Formula  Space group  Case  Functional  Calculated smallest direct gap [eV]
orthorhombic LiH2OCl  Cmcm  -  r²SCAN  6.166
trigonal MgCd3Zn2Te6 (magnesium cadmium zinc telluride)  P3m1  under biaxial strain of +2% in the (0001) plane, other dimensions fixed  PBE0@PBE  2.348